Computed values

| Formula | Case | Method | Remark | Result |
|---|---|---|---|---|
| clean Mo(110) | reaction EtSH → C2H5S* + H* (by C-H scission; EtSH = ethanethiol), 1.12 nm² cell | rev-vdW-DF2//r2SCAN+rVV10 | not checked against measurements | reaction energy (from the separated reactants to the adsorbed products) -1.96 eV |
| splitting of CCCCC* into co-products CCC* and C2* on the (10$\bar{1}$5) face of ruthenium | - | optB88-vdW//rev-vdW-DF2 | not checked against measurements | reaction energy (each species adsorbed separately) -0.87 eV |